First-principles data

ScMgAg$_2$ (#225) was studied in DFT-r2SCAN, where its bulk modulus B equals 81 GPa.

Within DFT-r2SCAN, SrNiSn$_3$ (#107) is found to have a bulk modulus B of 65 GPa.

Within DFT-r2SCAN, AgAu$_2$Zn$_2$ (#12) is found to have a bulk modulus B of 124 GPa.

La6InSb2Te3 (C2/m) was studied in r²SCAN+rVV10, where its bulk modulus B equals 55 GPa.

Ca$_2$Zn$_2$P$_3$ (#12) was studied in DFT-r2SCAN, where its bulk modulus B equals 69 GPa.

Pt2Ga2Al (P-3m1) was studied in DFT-r2SCAN, where its bulk modulus B equals 162 GPa.

Within DFT-r2SCAN, NbCo$_4$Rh (#216) is found to have a bulk modulus B of 224 GPa.

Within DFT-r2SCAN, Rb$_2$SiP$_4$O$_{13}$ (#2) is found to have a bulk modulus B of 36 GPa.

Within DFT-r2SCAN, ScPtAl$_4$Ge$_2$ (#166) is found to have a bulk modulus B of 97 GPa.

Within r²SCAN+rVV10, C$_2$H$_8$Cl$_2$CoN$_4$S$_2$ (#9) is found to have a bulk modulus B of 16 GPa.

Sr$_2$MgPt$_3$Zn$_4$ (#115) was studied in DFT-r2SCAN, where its bulk modulus B equals 81 GPa.

Within DFT-r2SCAN, Sr2RhTaO6 (Fm-3m) is found to have a bulk modulus B of 189 GPa.